Q: What does optB86b-vdW give for Yb₄AgPt₃Sb₄ (P-43m, #215) (remark: doubtful: it includes the strain energy of another functional's geometry)?
A: The energy relative to the composition-weighted average of YbPtSb and YbAgSb in their F-43m forms is 4.242 meV/atom.